Calculated properties

a-InGaZnO4 cooled at a rate of 270 × 10¹² K/s, O atom (bonded to 1 Ga and 2 Zn; 3.01 Å from the defect) at an O vacancy (charge +2; the missing O was bonded to 1 Ga and 2 Zn; nearest metals Zn at 2.2 Å, Zn at 2.4 Å, Ga at 2.5 Å, Ga at 2.7 Å and Ga at 2.7 Å) by HSE06 on r2SCAN geometries (remark: such values missed their lab check; a learned potential made the glass; includes a lasting rearrangement of the glass) => quadrupole coupling C_Q of ¹⁷O 5.65 MHz